| compound | case | functional | result |
|---|---|---|---|
| BCl3 + SiH(CH3)3 → BHCl2 + SiCl(CH3)3 (gas-phase ligand exchange) | - | ωB97X-D3(BJ) | internuclear separation of the reacting B–Cl bond in the first reactant 1.74 Å; Mayer bond order of the reacting B-Cl bond in the first reactant 1.33; q_Hirshfeld(B) in the first reactant 0.16 e; second reactant's reacting Si–H bond length 1.49 Å; MBO(Si–H) for the reacting bond in the second reactant 0.94; q(Si) (Hirshfeld, second reactant) 0.36 e |
| BCl3 + SiH2Cl2 → BCl2SiHCl2 + HCl silylation transition state in the gas phase | singlet pathway | ωB97X-D3(BJ) | interatomic distance R(B-Cl) of the cleaving bond 2.12 Å; bond order (Mayer) of the B–Cl bond undergoing cleavage 0.65; interatomic distance R(H-Si) of the cleaving bond 1.96 Å; bond order (Mayer) of the H–Si bond undergoing cleavage 0.20; forming B–Si bond length 2.11 Å; Mayer bond order (MBO) of the B–Si bond being formed 0.68 |
| ligand-transfer intermediate in the gas-phase reaction VOCl3 + BH3 → VH(O)Cl2 + BH2Cl | spin multiplicity 1, containing both the breaking and the forming bonds | ωB97X-D3(BJ) | B–Cl distance (bond formed in the reaction) 1.90 Å; Mayer bond order of the new B–Cl bond made by the reaction 0.77 |
| intermediate of the gas-phase ligand exchange Co(tmeda)Cl2 + BH3 → CoH(tmeda)Cl + BH2Cl | quartet, with both the old and the new bonds; tmeda: tetramethylethylenediamine | ωB97X-D3(BJ) | B–Cl distance (bond formed in the reaction) 2.00 Å; Mayer bond order of the new B–Cl bond made by the reaction 0.65 |
| intermediate in the gas-phase addition of BCl3 to WOCl4 to form W(BCl2O)Cl5 | spin multiplicity 1, containing both the breaking and the forming bonds | ωB97X-D3(BJ) | distance between the B and Cl atoms whose bond is broken in the reaction 2.03 Å; Mayer bond order of the B–Cl bond broken in the reaction 0.70; W–Cl distance (bond formed in the reaction) 2.51 Å; Mayer bond order of the new W–Cl bond made by the reaction 0.60; B–O distance (bond formed in the reaction) 1.48 Å; Mayer bond order of the new B–O bond made by the reaction 0.83 |
| post-reactive complex for PtCl2(CO)2 + BH3 → PtHCl(CO)2 + BH2Cl (ligand exchange, gas phase) | 2S+1 = 1 | ωB97X-D3(BJ) | B–Cl distance (bond formed in the reaction) 1.84 Å; Mayer bond order of the new B–Cl bond made by the reaction 1.02 |
| the reactant complex of the gas-phase abstraction BCl3 + SiH3 → BCl2 + SiH3Cl | doublet | ωB97X-D3(BJ) | distance between the B and Cl atoms whose bond is broken in the reaction 1.79 Å; Mayer bond order of the B–Cl bond broken in the reaction 1.21; Si–Cl distance (bond formed in the reaction) 3.07 Å; Mayer bond order of the new Si–Cl bond made by the reaction 0.08 |
| gaseous BCl3(NH3) | - | PBE0-D3(BJ) | distance from the central B to the ligand Cl atom 1.828 Å; distance from the central B to the ligand N atom 1.612 Å; IAO partial charge of the central B atom 0.15 e; net Bader charge on the B center 2.06 e |
| gas-phase conversion of BCl3 to BCl2NHNH2 via protonolysis by N2H4 with release of HCl | - | ωB97X-D3(BJ) | internuclear separation of the reacting B–Cl bond in the first reactant 1.74 Å; Mayer bond order of the reacting B-Cl bond in the first reactant 1.33; q_Hirshfeld(B) in the first reactant 0.16 e; second reactant's reacting H–N bond length 1.02 Å; MBO(H–N) for the reacting bond in the second reactant 0.99 |
| reactant complex of the gas-phase ligand exchange Ni(tmeda)Cl2 + BH3 → NiH(tmeda)Cl + BH2Cl | triplet; tmeda: tetramethylethylenediamine | ωB97X-D3(BJ) | B–Cl distance (bond formed in the reaction) 2.06 Å; Mayer bond order of the new B–Cl bond made by the reaction 0.62 |
| BBr3 + SiH2Cl2 → BBr2Cl + SiH2BrCl (gas-phase ligand exchange) | - | ωB97X-D3(BJ) | new B–Cl bond length in the first product 1.73 Å; Mayer bond index for the B-Cl bond formed in the first product 1.36; partial atomic charge (Hirshfeld) on B in product 1 0.11 e; new Si–Br bond length in the second product 2.20 Å; Mayer bond order of the second product's new silicon–bromine bond 1.18; Hirshfeld charge on Si in the second product 0.33 e |
| the transition state of the gas-phase ligand exchange RhCl3 + BH3 → RhHCl2 + BH2Cl | triplet path | ωB97X-D3(BJ) | forming B–Cl bond length 1.96 Å; Mayer bond order (MBO) of the B–Cl bond being formed 0.68 |
| ligand-transfer intermediate in the gas-phase reaction SnCl2 + BH3 → SnHCl + BH2Cl | spin multiplicity 1, containing both the breaking and the forming bonds | ωB97X-D3(BJ) | B–Cl distance (bond formed in the reaction) 1.97 Å; Mayer bond order of the new B–Cl bond made by the reaction 0.74 |
| intermediate in the gas-phase addition of BCl3 to MoOF4 to form Mo(BCl2O)ClF4 | spin multiplicity 1, containing both the breaking and the forming bonds | ωB97X-D3(BJ) | distance between the B and Cl atoms whose bond is broken in the reaction 2.00 Å; Mayer bond order of the B–Cl bond broken in the reaction 0.68; Mo–Cl distance (bond formed in the reaction) 2.50 Å; Mayer bond order of the new Mo–Cl bond made by the reaction 0.73; B–O distance (bond formed in the reaction) 1.51 Å; Mayer bond order of the new B–O bond made by the reaction 0.78 |
| gaseous BCl3(NCMe) | name: (acetonitrile)trichloroboron | ωB97X-D3(BJ) | central atom–ligand distance d(B–Cl) 1.821 Å; d(B–N) 1.610 Å; Cl-B-Cl bond angle 114 °; bond angle ∠(Cl–B–N) 105 ° |